First-principles data

r²SCAN+rVV10 gives the P63/mmc Ti2AlN(0001)/P42/mnm TaO2(100) interface a work of separation (WoS) of 4.52 J m⁻², a shortest interatomic distance across the interface of 2.12 Å and a junction contact potential of 0.63 eV.
r²SCAN+rVV10 predicts that the I-4 Ti3Ge(110)/Imm2 Cu2SnTe3(010) interface has a work of separation (WoS) of 2.22 J m⁻², a shortest interatomic distance across the interface of 2.39 Å and a junction contact potential of -0.96 eV.